First-principles data

hexagonal ZrTiSi [P-62m] by DFT (PBEsol) -> lowest zone-center optical phonon frequency (negative if imaginary) 163.2 cm⁻¹, 300 K lattice-scattering resistivity in the basal plane 75.13 μΩ·cm, phonon contribution to the c-axis resistivity at 300 K 17.63 μΩ·cm, EPC constant λ 0.202, mean free path of electrons at 300 K 6.744 nm
cubic Cs$_2$NaInH$_6$ [Fm-3m] by HSE06 hybrid DFT -> calculated minimum direct energy gap 2.633 eV